Computed values

Task: estimate the r2SCANh result for Cs2Cd3OS3 [C2].
Answer: theoretical bandgap 2.84 eV

Q: What does DFT (r2SCAN) give for Pt12Ge5 [I4/m]?
A: The density ρ is 16.94 g/cc, the ΔE vs. competing phases is 58 meV/atom, the energy of cohesion is 5.47 eV atom⁻¹ and the density of states at the Fermi level is 0.35 per eV per atom.

Task: estimate the RPBE result for CsPt5Ga8 [P4/mmm] (remark: on (001)).
Answer: potential of zero charge (RPBE) -2.28 V and Cdl (RPBE) 12.5 μF/cm²

Q: What does DFT (r2SCAN) give for HfTaMn2Co4Sb4 [I-4]?
A: The largest local moment is 3.92 μ_B, the spontaneous magnetization is 0.39 T, the abs(P(EF)) is 100 % and the energy change from FM to the most stable non-FM ordering is 51 meV per magnetic atom.

Q: What does the study of doping limits (r2SCAN, against HSE06's band edges) give for Ba2HfSnO6 [P4/mmm]?
A: The E_pin(p-type) − E_VBM is 0.71 eV and the n-type doping limit (E_CBM − EF) is -0.61 eV.

Q: What does DFT (r2SCAN) give for the ordered Ta0.25Nb0.75N (10-10) surface [P-6m2]?
A: The surface energy per unit area is 2.92 J/m2.

Task: estimate the DFT (r2SCAN) result for NiRu2Os7Cu6Zn2H2 [P3m1].
Answer: volume per atom 12.1 A^3/atom

Q: What does r2SCAN+rVV10 give for Pb2Sc5Zr2N6 [P63/mmc]?
A: The bulk elastic modulus is 127 GPa.

Task: estimate the DFT (r2SCAN) result for Li2Al2VO5 [P-1].
Answer: density ρ 3.92 g/cc, ΔE vs. competing phases 52 meV/atom and energy of cohesion 5.70 eV atom⁻¹

Q: What does r2SCAN+rVV10 give for CsZr2OTe2 [P4/mmm]?
A: The volume per atom is 27.9 A^3/atom.

Q: What does DFT (r2SCAN) give for Ni3P-type Ta3Ge?
A: The elongation of the equilibrium crystal shape is 1.06, the equilibrium morphology flatness is 1, the percentage area of the main crystallographic form in the equilibrium habit is 28 %, the ⟨γ⟩_Wulff is 2.46 J/m2, the formation energy of a 5 nm nanoparticle is 0.019 eV atom⁻¹ and the sphericity of the Wulff shape is 0.97.

Task: estimate the DFT (r2SCAN) result for Zr2SiSe [Cmcm].
Answer: ⟨γ⟩_Wulff 0.48 J/m2, percentage area of the main crystallographic form in the equilibrium habit 70 %, equilibrium morphology flatness 4.85, elongation of the equilibrium crystal shape 1.02, sphericity of the Wulff shape 0.61 and formation energy of a 5 nm nanoparticle -1.113 eV atom⁻¹